With ωB97M-V//ωB97X-D3(BJ), we obtain for the gas-phase dissociative electron attachment e⁻ + CrO2(OH) → CrO(OH) + O⁻ (remark: not checked against measurements; unsure, as CCSD(T) disagrees) a minimum energy thermochemically required for the reaction at 0 K of 2.90 eV.
With PBE0-D3(BJ)//ωB97X-D3(BJ), we obtain for the electron-impact fragmentation of FeCl2(CO)2 gas into the anion FeCl2(CO)⁻ and the cation CO⁺ (remark: not checked against measurements) a minimum energy thermochemically required for the reaction at 0 K of 12.14 eV.